DFT results

Sc2CoGaC [P4/mmm]
functional: DFT (r2SCAN)
Curie-Weiss temperature θ$_{CW}$: 96 K
maximum magnon propagation speed: 53 km s⁻¹
slowest magnon speed: 37 km s⁻¹